| formula | symmetry | theory | result |
|---|---|---|---|
| Mg$_3$MnN$_4$ | No. 31 | r2SCAN | rms atomic displacement of magnesium per Cartesian direction at 298 K 0.083 angstrom; rms atomic displacement of manganese per Cartesian direction at 298 K 0.060 angstrom; rms atomic displacement of nitrogen per Cartesian direction at 298 K 0.080 angstrom |
| YScO$_2$S | No. 99 | r2SCAN | rms atomic displacement of yttrium per Cartesian direction at 298 K 0.074 angstrom; rms atomic displacement of scandium per Cartesian direction at 298 K 0.070 angstrom; rms atomic displacement of oxygen per Cartesian direction at 298 K 0.080 angstrom; rms atomic displacement of sulfur per Cartesian direction at 298 K 0.097 angstrom |